Calculated properties

With DFT-r2SCAN, we obtain for the Th-Co-Ga compound ThCoGa (space group P-62m) a formation energy from the elements of -0.44 eV/atom.
Calculations on Y6Se2S3 (space group C2/m) with DFT-r2SCAN yield a formation energy from the elements of -1.96 eV/atom.